Computed values

[r2SCAN+rVV10] Ga2Al5Sb7 in R3m, Pb_Al center (site 3 of 5), x_Pb = 6.67% (remark: doubtful): total spin moment ms of the cell = 0.250 Bohr magnetons, maximum local spin moment = 0.025 Bohr magnetons
[rVV10] SbSeCl in P2_1/m, Se_Cl^{0} center, 24-atom host supercell: mean radial displacement of the defect's first coordination shell (positive outward) = -0.126 Å, largest atomic shift in the host crystal = 0.160 Å
[MEAM (force field)] MoPd7 in I4/mmm: B0 = 208 GPa
[vdW-DF-cx] (110) BaLa3 surface in P4/mmm, t_film = 10.5 Å: N(E) within ~0.2 eV of EF = 1.725 states/eV per atom
[r2SCAN+SOC] Ru3Pt in P6_3/mmc, Pd_Ru center, substituted fraction x = 1/18 (remark: doubtful: it includes the strain energy of another functional's geometry): substitution energy E_sub = 0.40 eV
[HSE06] (100) CoGa2Al6 surface in Immm, t_film = 8.2 Å (remark: doubtful: it includes the strain energy of another functional's geometry): surface energy = 1.26 J/m^2
[r2SCAN] Al3N2P in Cm, P_Al^{0} center (site 5 of 6), 36-atom host supercell: calculated maximum gap around the Fermi energy = 0.535 eV, calculated HOMO-LUMO gap = 0.000 eV
[LDA] (010) TiPt2 surface in Immm, t_film = 7.5 Å: calculated Eg = 0.00 eV
[r2SCAN+D3(BJ)] Zn3Al2Sn3N8 in P-4, V_Sn^{0} center (site 2 of 2), 32-atom supercell, elemental reference states: defect formation energy = 6.88 eV
[rev-vdW-DF2] (110) Zr4Ru surface in I4/m, t_film = 11.0 Å: E_vac − EF = 3.79 eV
[r2SCAN] (10-10) PtPd3Te8 surface in P-3m1, t_film = 3.5 Å: average nearest-neighbor distance ⟨dNN⟩ = 2.645 Å, separation of the film's two opposite outermost atomic planes = 1.672 Å, closest atom–atom distance = 2.641 Å
[PET-OMat-S (machine-learned potential)] W4Mo4Cr in Fmmm: B0 = 264 GPa
[rVV10] UPdIn in P31m, V_In^{0} center, 27-atom host supercell: N(E) within ~0.4 eV of EF = 1.838 states/eV per atom, spin polarization near EF = 61.50 %, total spin moment ms of the cell = 21.84 Bohr magnetons, maximum local spin moment = 2.161 Bohr magnetons
[HSE12] Sr2SeBr2 in R-3m: calculated Eg^dir = 4.997 eV
[HSE06] InLuO3 in Cmcm: calculated Eg = 4.14 eV
[PBEsol+D3(BJ)] CaSn2, thin film exposing the (10-10) face, thickness ~12 Å, Ge replacing the outermost Sn atoms: calculated Eg = 0.00 eV